With r2SCAN, we obtain for BaSbTe4Zn (P2/c) a magnetic moment of 0.00 μB per atom. With r2SCAN+U+rVV10, we obtain for BiGaO3 (Pca21) a calculated least direct gap of 2.70 eV. With PBEsol+DMFT at 600 K, we obtain for MnNV (P4/nmm) (double counting: following, bands: pbesol, kelvin: 600) a magnetic ions' share of the states at the poorer edge of the gap by DMFT, taken as 0 if there is no gap or a wide band sets it of 0.00 %. Calculations on H2N2O4Si3 (C2/c) with derived from the RPA on the volume (on r2SCAN's orbitals) yield a density by the RPA of 2.46 g/cm³. With r2SCAN+rVV10, we obtain for BiO6Y3 (Ia-3) a density of 6.19 g/cm³, an energy above competing phases of 39 meV/atom and a cohesive energy of 6.51 eV/atom. With r2SCAN+rVV10, we obtain for Ni2S4Zr (P4122) a largest atomic moment of 1.13 μB, a magnetisation of 0.00 T and a size of the spin polarisation at Fermi level of 100 %. Calculations on CaO5Ru (P-1) with r2SCAN yield a formation energy of -1.54 eV per atom. With r2SCAN+rVV10, we obtain for Mg2BiI (I-42d) a volume of 36.8 Å³ per atom. Calculations on the chalcopyrite zinc tin nitride (111) surface with PBEsol yield a surface energy of 1.82 J/m². Calculations on Bi2IrVTe6 (P21/c) with r2SCAN+rVV10 yield a density of 8.20 g/cm³, an energy above competing phases of 75 meV/atom and a cohesive energy of 3.56 eV/atom. Calculations on AlBiPtSe4 (P-1) with r2SCAN+rVV10 yield a magnetic moment of 0.00 μB per atom. With r2SCAN, we obtain for Ga2Ge (Amm2) a magnetic moment of 0.00 μB per atom. Calculations on Ag2Ba2La (R-3) with r2SCAN yield a volume of 37.2 Å³ per atom. Calculations on BaTa4O11 (P6322) with r2SCANh yield a volume of 13.4 Å³ per atom. With r2SCAN+rVV10, we obtain for As2Cr2Mn (C2/m) a density of 6.38 g/cm³, a cohesive energy of 3.72 eV/atom and a states at Fermi level of 0.507 per eV per atom. With r2SCAN, we obtain for Cr4HfTe5 (P-6m2) a formation energy of -0.43 eV per atom.